r2SCAN run on YCu₅Al (space group Pnma, orthorhombic) finished: worst-axis resistivity scaling figure of merit ρ0 × λ = 18.1 ×10⁻¹⁶ Ω m²
r2SCAN run on HfFeCo₂B (space group P4/mmm, tetragonal) finished: worst-axis resistivity scaling figure of merit ρ0 × λ = 26.8 ×10⁻¹⁶ Ω m², spin polarization of the current = -10 %
r2SCAN run on Ti6AgSn (space group P-6m2) finished: worst-axis resistivity scaling figure of merit ρ0 × λ = 45.7 ×10⁻¹⁶ Ω m²
r2SCAN run on Y6Ir5 (space group Immm) finished: worst-axis resistivity scaling figure of merit ρ0 × λ = 23.1 ×10⁻¹⁶ Ω m²
r2SCAN run on Y₃AgAl₃ (space group C2/m, monoclinic) finished: worst-axis resistivity scaling figure of merit ρ0 × λ = 48.0 ×10⁻¹⁶ Ω m², spin polarization of the current = 10 %
r2SCAN run on Zr₅BiAs₂ (space group I4/mcm, tetragonal) finished: worst-axis resistivity scaling figure of merit ρ0 × λ = 36.9 ×10⁻¹⁶ Ω m²
r2SCAN run on Sc₂TiIr₃ (space group P4/mmm, tetragonal) finished: worst-axis resistivity scaling figure of merit ρ0 × λ = 31.8 ×10⁻¹⁶ Ω m²
r2SCAN run on NiTeSe₂ (space group R-3m, rhombohedral) finished: worst-axis resistivity scaling figure of merit ρ0 × λ = 51.6 ×10⁻¹⁶ Ω m²
r2SCAN run on Pd₂PtZn₃ (space group P4/mmm, tetragonal) finished: worst-axis resistivity scaling figure of merit ρ0 × λ = 14.3 ×10⁻¹⁶ Ω m²
r2SCAN run on ScPt2Si2 (space group P4/nmm) finished: worst-axis resistivity scaling figure of merit ρ0 × λ = 16.3 ×10⁻¹⁶ Ω m²
r2SCAN run on Mg₃Zn₇Al₂ (space group R-3m, rhombohedral) finished: worst-axis resistivity scaling figure of merit ρ0 × λ = 15.1 ×10⁻¹⁶ Ω m²
r2SCAN run on Ru₂AuAl₃ (space group Cmmm, orthorhombic) finished: worst-axis resistivity scaling figure of merit ρ0 × λ = 25.5 ×10⁻¹⁶ Ω m²
r2SCAN run on CaLaB12 (space group P4/mmm) finished: worst-axis resistivity scaling figure of merit ρ0 × λ = 32.1 ×10⁻¹⁶ Ω m²
r2SCAN run on HfMoMn (space group Imma, orthorhombic) finished: worst-axis resistivity scaling figure of merit ρ0 × λ = 33.8 ×10⁻¹⁶ Ω m²
r2SCAN run on BaAg9In4 (space group I4/mcm) finished: worst-axis resistivity scaling figure of merit ρ0 × λ = 21.8 ×10⁻¹⁶ Ω m²
r2SCAN run on Sc₅As₄Te (space group Immm, orthorhombic) finished: worst-axis resistivity scaling figure of merit ρ0 × λ = 48.1 ×10⁻¹⁶ Ω m²